Computed values

Formula  Symmetry  Functional  ΔH_mix relative to LaSnO2Br (Fmm2) and BiSnO2Br (Fmm2) [meV atom⁻¹]
LaBi2Sn3O6Br3  Cm, monoclinic  hybrid DFT (HSE06)  -8.923